Calculations on the W_Ta defect (next to 2 Nb, 8 Ta and 4 V) in VNbTa3 (C2/m) (8.33% W) with PBEsol (remark: doubtful: the k-mesh, or the interpolation on it, may be too coarse) yield a DOS within ~0.4 eV of EF of 1.318 states/eV per atom.
Calculations on AuPdSc2 (P4/mmm) with r2SCAN yield a Fermi-surface average of vF of 5.855 10⁵ m/s.
Calculations on the Nb2ZrC2 (100) surface (Immm) (4.8 Å film) with PET-OMAD-S (machine-learned potential) yield a surface energy per unit area of 3.16 J m⁻².
With PBEsol0+SOC, we obtain for the In_Ga defect (site 3 of 4) in Ga3PSb2 (R3) (1 in 24) a calculated largest gap near EF of 0.657 eV and a calculated energy gap between occupied and unoccupied states of 0.657 eV.